Relaxed structures from a DFT study of NbN (Fm-3m); under a constant hydrostatic tension of 2 GPa, in shear on (110) along [1-10]

They can include metastable forms, forms that only their symmetry keeps from distorting, and reference structures, such as a clean host or a free molecule. Many lattices were held, and may come from another functional.

The crystal (NbN), relaxed in r2SCAN with the lattice free, under a hydrostatic tension of 2 GPa:
{"group": "Fm-3m", "cell": {"a": 4.42}, "sites": [["N", "4b", 0, 0, 0.5], ["Nb", "4a", 0, 0, 0]]}

The crystal (NbN), relaxed in r2SCAN with its shear strain held at 1.4% and its other strains free, under a hydrostatic tension of 2 GPa:
{"group": "C2/m", "cell": {"a": 4.391, "b": 4.42, "c": 3.126, "beta": 134.58}, "sites": [["N", "2b", 0, 0.5, 0], ["Nb", "2a", 0, 0, 0]]}

The crystal (NbN), relaxed in r2SCAN with its shear strain held at 3.5% and its other strains free, under a hydrostatic tension of 2 GPa:
{"group": "C2/m", "cell": {"a": 4.35, "b": 4.418, "c": 3.124, "beta": 133.87}, "sites": [["N", "2b", 0, 0.5, 0], ["Nb", "2a", 0, 0, 0]]}

The crystal (NbN), relaxed in r2SCAN with its shear strain held at 7% and its other strains free, under a hydrostatic tension of 2 GPa:
{"group": "C2/m", "cell": {"a": 4.292, "b": 4.413, "c": 3.117, "beta": 132.48}, "sites": [["N", "2b", 0, 0.5, 0], ["Nb", "2a", 0, 0, 0]]}

The crystal (NbN), relaxed in r2SCAN with its shear strain held at 10.5% and its other strains free, under a hydrostatic tension of 2 GPa:
{"group": "C2/m", "cell": {"a": 4.251, "b": 4.399, "c": 3.113, "beta": 130.93}, "sites": [["N", "2b", 0, 0.5, 0], ["Nb", "2a", 0, 0, 0]]}

The crystal (NbN), relaxed in r2SCAN with its shear strain held at 14% and its other strains free, under a hydrostatic tension of 2 GPa:
{"group": "C2/m", "cell": {"a": 4.223, "b": 4.379, "c": 3.113, "beta": 129.31}, "sites": [["N", "2b", 0, 0.5, 0], ["Nb", "2a", 0, 0, 0]]}

The crystal (NbN), relaxed in r2SCAN with its shear strain held at 21% and its other strains free, under a hydrostatic tension of 2 GPa:
{"group": "C2/m", "cell": {"a": 4.201, "b": 4.34, "c": 3.083, "beta": 125.29}, "sites": [["N", "2b", 0, 0.5, 0], ["Nb", "2a", 0, 0, 0]]}

The crystal (NbN), relaxed in r2SCAN with its shear strain held at 17.5% and its other strains free, under a hydrostatic tension of 2 GPa:
{"group": "C2/m", "cell": {"a": 4.206, "b": 4.358, "c": 3.107, "beta": 127.49}, "sites": [["N", "2b", 0, 0.5, 0], ["Nb", "2a", 0, 0, 0]]}

The crystal (NbN), relaxed in PBEsol with the lattice free, under a hydrostatic tension of 2 GPa:
{"group": "Fm-3m", "cell": {"a": 4.389}, "sites": [["N", "4b", 0, 0, 0.5], ["Nb", "4a", 0, 0, 0]]}

The crystal (NbN), relaxed in PBEsol with its shear strain held at 1.4% and its other strains free, under a hydrostatic tension of 2 GPa:
{"group": "C2/m", "cell": {"a": 4.36, "b": 4.389, "c": 3.104, "beta": 134.58}, "sites": [["N", "2b", 0, 0.5, 0], ["Nb", "2a", 0, 0, 0]]}

The crystal (NbN), relaxed in PBEsol with its shear strain held at 3.5% and its other strains free, under a hydrostatic tension of 2 GPa:
{"group": "C2/m", "cell": {"a": 4.32, "b": 4.387, "c": 3.102, "beta": 133.87}, "sites": [["N", "2b", 0, 0.5, 0], ["Nb", "2a", 0, 0, 0]]}

The crystal (NbN), relaxed in PBEsol with its shear strain held at 7% and its other strains free, under a hydrostatic tension of 2 GPa:
{"group": "C2/m", "cell": {"a": 4.263, "b": 4.381, "c": 3.096, "beta": 132.48}, "sites": [["N", "2b", 0, 0.5, 0], ["Nb", "2a", 0, 0, 0]]}

The crystal (NbN), relaxed in PBEsol with its shear strain held at 10.5% and its other strains free, under a hydrostatic tension of 2 GPa:
{"group": "C2/m", "cell": {"a": 4.223, "b": 4.366, "c": 3.095, "beta": 130.97}, "sites": [["N", "2b", 0, 0.5, 0], ["Nb", "2a", 0, 0, 0]]}

The crystal (NbN), relaxed in PBEsol with its shear strain held at 14% and its other strains free, under a hydrostatic tension of 2 GPa:
{"group": "C2/m", "cell": {"a": 4.196, "b": 4.347, "c": 3.099, "beta": 129.42}, "sites": [["N", "2b", 0, 0.5, 0], ["Nb", "2a", 0, 0, 0]]}

The crystal (NbN), relaxed in PBEsol with its shear strain held at 21% and its other strains free, under a hydrostatic tension of 2 GPa:
{"group": "C2/m", "cell": {"a": 4.167, "b": 4.312, "c": 3.09, "beta": 125.82}, "sites": [["N", "2b", 0, 0.5, 0], ["Nb", "2a", 0, 0, 0]]}

The crystal (NbN), relaxed in PBEsol with its shear strain held at 24.5% and its other strains free, under a hydrostatic tension of 2 GPa:
{"group": "C2/m", "cell": {"a": 4.169, "b": 4.29, "c": 3.068, "beta": 123.6}, "sites": [["N", "2b", 0, 0.5, 0], ["Nb", "2a", 0, 0, 0]]}

The crystal (NbN), relaxed in PBEsol with its shear strain held at 17.5% and its other strains free, under a hydrostatic tension of 2 GPa:
{"group": "C2/m", "cell": {"a": 4.177, "b": 4.329, "c": 3.1, "beta": 127.75}, "sites": [["N", "2b", 0, 0.5, 0], ["Nb", "2a", 0, 0, 0]]}

The crystal (NbN), relaxed in RPBE with the lattice free, under a hydrostatic tension of 2 GPa:
{"group": "Fm-3m", "cell": {"a": 4.452}, "sites": [["N", "4b", 0, 0, 0.5], ["Nb", "4a", 0, 0, 0]]}

The crystal (NbN), relaxed in RPBE with its shear strain held at 1.4% and its other strains free, under a hydrostatic tension of 2 GPa:
{"group": "C2/m", "cell": {"a": 4.422, "b": 4.452, "c": 3.148, "beta": 134.58}, "sites": [["N", "2b", 0, 0.5, 0], ["Nb", "2a", 0, 0, 0]]}

The crystal (NbN), relaxed in RPBE with its shear strain held at 3.5% and its other strains free, under a hydrostatic tension of 2 GPa:
{"group": "C2/m", "cell": {"a": 4.381, "b": 4.45, "c": 3.146, "beta": 133.87}, "sites": [["N", "2b", 0, 0.5, 0], ["Nb", "2a", 0, 0, 0]]}

The crystal (NbN), relaxed in RPBE with its shear strain held at 7% and its other strains free, under a hydrostatic tension of 2 GPa:
{"group": "C2/m", "cell": {"a": 4.324, "b": 4.442, "c": 3.144, "beta": 132.54}, "sites": [["N", "2b", 0, 0.5, 0], ["Nb", "2a", 0, 0, 0]]}

The crystal (NbN), relaxed in RPBE with its shear strain held at 10.5% and its other strains free, under a hydrostatic tension of 2 GPa:
{"group": "C2/m", "cell": {"a": 4.285, "b": 4.425, "c": 3.146, "beta": 131.08}, "sites": [["N", "2b", 0, 0.5, 0], ["Nb", "2a", 0, 0, 0]]}

The crystal (NbN), relaxed in RPBE with its shear strain held at 14% and its other strains free, under a hydrostatic tension of 2 GPa:
{"group": "C2/m", "cell": {"a": 4.258, "b": 4.404, "c": 3.155, "beta": 129.6}, "sites": [["N", "2b", 0, 0.5, 0], ["Nb", "2a", 0, 0, 0]]}

The crystal (NbN), relaxed in RPBE with its shear strain held at 21% and its other strains free, under a hydrostatic tension of 2 GPa:
{"group": "C2/m", "cell": {"a": 4.227, "b": 4.367, "c": 3.163, "beta": 126.29}, "sites": [["N", "2b", 0, 0.5, 0], ["Nb", "2a", 0, 0, 0]]}

The crystal (NbN), relaxed in RPBE with its shear strain held at 24.5% and its other strains free, under a hydrostatic tension of 2 GPa:
{"group": "C2/m", "cell": {"a": 4.227, "b": 4.343, "c": 3.153, "beta": 124.29}, "sites": [["N", "2b", 0, 0.5, 0], ["Nb", "2a", 0, 0, 0]]}

The crystal (NbN), relaxed in RPBE with its shear strain held at 17.5% and its other strains free, under a hydrostatic tension of 2 GPa:
{"group": "C2/m", "cell": {"a": 4.238, "b": 4.386, "c": 3.163, "beta": 128.05}, "sites": [["N", "2b", 0, 0.5, 0], ["Nb", "2a", 0, 0, 0]]}
